DFT results

Calculations on neutral V(Sn) in cubic PtSnGe (F-43m, cubic) (supercell of 24 atoms) with rSCAN yield a density of states within about 0.4 eV of the Fermi level of 0.338 states/eV per atom.
Calculations on a free-standing 2D crystal of monoclinic In4S2Se3Te (Pm, monoclinic) (1-layer-thick film) with rVV10 yield a formation energy of -0.40 eV/atom.